SiC (R-3m); PBE; volumetric mass density 3.08 g/cm^3; atomisation energy per atom 6.24 eV/atom; vs experiment: SiC (hexagonal, P63mc): density = 3.21 g/cm³ (293 K); SiC (phase not stated): cohesive energy = 1185 kJ/mol